Task: estimate the r2SCAN+rVV10 result for a neutral Se vacancy in K2CuVSe4 (space group Fddd).
Answer: net moment change per monovacancy (ΔM_vac) 0.00 μ_B

Task: estimate the r2SCAN+rVV10 result for BaSrHgTe₃ (space group Pnma, #62).
Answer: calculated band gap 1.31 eV

Task: estimate the HSE06, with the vacuum from r2SCAN+rVV10 result for the NbO₂Br(100) surface (space group Pnma, #62).
Answer: E_vac − E_VBM (HSE06) 7.89 eV and depth of the HSE06 conduction band minimum below the vacuum level 5.17 eV

Task: estimate the HSE06 defect and phase energies in mass action result for a crystal of GaSe grown at anion share 0.7 and a temperature of 900 °C, with zinc doping of 10^18.5 per cm³.
Answer: log10 dopant solubility [cm^-3] 18.14 and chemical-potential supersaturation 0.134 eV

Task: estimate the r2SCAN+rVV10 result for PbHfO4 (space group Pc).
Answer: mean atomic volume 12.3 A^3/atom

Q: What does VASP (PBEsol with hybrid band edges) give for a 4H-SiC crystal grown in hydrogen (10^−1 bar, 2200 °C, anion share 0.9) with Al incorporated at 10^20.5 cm⁻³ (remark: hydrogen from H2 or its compound with the anion, whichever gives it the lower chemical potential)?
A: The log10 p (cm^-3) is 18.14, the acceptor transition level relative to the VBM is 0.354 eV and the chemical-potential supersaturation is 0.127 eV.

Task: estimate the DFT-r2SCAN result for Mg₂PtF₂ (space group P3̄m1, #164).
Answer: magnetic moment 0.00 μ_B/atom

Q: What does DFT-r2SCAN give for the (010) surface of ZnAlF5 (space group Immm)?
A: The surface formation energy is 1.05 J m⁻².

Q: What does HSE with exchange set by host (25% Si, 33% Ge) give for Si_(1−x)Ge_x (x = 10%) doped with 10^19.25 cm⁻³ Ga and grown at 800 °C (remark: an upper limit)?
A: The log10 of the compensating charge concentration in cm⁻³ is 12.

Q: What does r2SCAN+D4 give for WOS₂ (space group Pmn2₁, #31)?
A: The heat of formation is -0.75 eV per atom.

Task: estimate the DFT-r2SCAN result for AcAlGe (space group Imma, #74).
Answer: density 6.81 g/cm3, E_coh per atom 4.32 eV per atom and total density of states (TDOS) at EF 0.267 per eV per atom

Task: estimate the r2SCAN+rVV10 result for the PbBiTcO₇(0001) surface (space group P3̄, #147).
Answer: VBM depth below vacuum (semi-local functional) 8.04 eV and electron affinity (semilocal DFT) 5.64 eV